Simulation summary

Compound, Space group, System, Theory, Volume [Å^3/atom]
Ta2TiSi2C5, P3m1, "P3m1 configuration, 10% heteroatomic pairs", PET-OMAD-S (machine-learned potential), 12.3